When a palladium-for-yttrium substitution in YAl3N4 (Cm) (atomically ordered alloy) is calculated with DD-RSH-CAM, the shortest Pd–N separation, defect charge +3 is 1.81 Å, the Δr(Pd) from the lattice site, q = +3 is 0.68 Å, the shortest Pd–N separation, defect charge +1 is 1.92 Å, the Δr(Pd) from the lattice site, q = +1 is 0.02 Å, the shortest Pd–N separation, defect charge 0 is 2.05 Å and the Δr(Pd) from the lattice site, q = 0 is 0.06 Å.